Calculated properties

Compound & Symmetry & Case & Functional & Remark & Result & measured \\
\hline
HfNbAlC & P-3m1, No. 164 & - & r²SCAN & - & volume 15.5 Å³ per atom & - \\
BaCuScTe3 & Cmcm & - & the study of doping limits (r2SCAN, against HSE06's band edges) & - & n-type doping limit below the conduction-band bottom 0.34 eV; p-type doping limit above the valence-band top -0.48 eV & - \\
Li2PdSn & F-43m, No. 216 & - & r2SCAN+rVV10 & - & net moment 0.00 μB per atom & - \\
Sr3Ta2O8 & I41/a, No. 88 & - & HSE & - & energy of formation -3.06 eV per atom & - \\
Rh2NbGa & I4/mmm, No. 139 & - & r2SCAN+rVV10 & - & mean linear thermal expansion at 300 K in the full quasi-harmonic approximation by r2SCAN 9.1 10⁻⁶/K; share of the positive part of the expansion at 300 K that modes with a negative Grüneisen parameter cancel, by r2SCAN 0.00 % & - \\
Bi8RuSb3S16Br4 & C2/m, No. 12 & - & r2SCAN+rVV10 & - & density 6.44 g/cm³; energy above competing phases 61 meV/atom; cohesive energy 3.29 eV/atom & - \\
Tl3SiTe3(011) surface & P-1, No. 2 & - & r2SCAN+rVV10 & - & surface energy 0.26 J/m² & - \\
Cs3SnTe3 & C2/c & - & the study of doping limits (r2SCAN+rVV10, against HSE06's band edges) & - & n-type doping limit below the conduction-band bottom -0.274 eV & - \\
defect chalcopyrite HgGa2Se4 & - & neutral vacancy on the gallium sublattice (V_Ga), Ga-rich regime & r2SCAN+rVV10 & - & defect formation energy 3.67 eV & - \\
Pd4B(11-1) surface & C2/c, No. 15 & - & r²SCAN & - & surface energy 1.56 J/m² & - \\
half-Heusler ScPdBi & F-43m & (100) surface & r²SCAN & - & adsorption energy of whole H2S in r2SCAN -0.75 eV & - \\
Li2CuAl2(0001) surface & R-3m, No. 166 & - & r²SCAN & - & surface energy 0.72 J/m² & - \\
ThFe2Al(001) surface & Pmma, No. 51 & - & r²SCAN & - & adsorption energy of H by r2SCAN -0.773 eV; adsorption energy of CO by r2SCAN -1.94 eV; adsorption energy of H less that of CO by r2SCAN 1.17 eV & - \\
Zr4CuAl & I422 & (211) surface & r²SCAN & on the ZrCu side of (211), next to Zr & barrier to splitting adsorbed H2 in r2SCAN 0.07 eV; transition-state energy for splitting H2 in r2SCAN -0.32 eV & - \\
Be8SnSi7As4P12 & P1, No. 1 & - & HSE & - & calculated band gap with spin-orbit coupling 1.56 eV; density 3.14 g/cm³; energy above competing phases 25 meV/atom & - \\
LaNiSb2(101) surface & P4/nmm, No. 129 & spin polarisation off & r2SCAN+rVV10 & - & work function 4.41 eV & - \\
BaNi4O8 & P-1 & - & r2SCAN+U & - & volume 13.4 Å³ per atom & - \\
GeSiO4(112) surface & I-4, No. 82 & - & r²SCAN & - & surface energy 1.45 J/m² & - \\
Ra2Mg16Ga & R3m & - & r²SCAN & - & density 2.98 g/cm³; energy above competing phases 32 meV/atom; cohesive energy 1.79 eV/atom; states at Fermi level 0.47 per eV per atom & - \\
La4IrGa3 & Pmm2, No. 25 & - & r2SCAN+rVV10 & - & energy of formation -0.69 eV per atom & - \\
CoTeO4 & P21/c, No. 14 & - & r²SCAN & - & shear modulus 89 GPa; Young's modulus 226 GPa & - \\
alpha-Th & - & - & r²SCAN & - & bulk modulus 56 GPa & bulk modulus = 54.3 GPa (298 K) \\
Sr3Al5 & P63/mmc, No. 194 & - & r²SCAN & - & calculated band gap 0.00 eV & - \\
Ca2InN(20-21) surface & P63/mmc, No. 194 & - & r²SCAN & - & surface energy 0.57 J/m² & - \\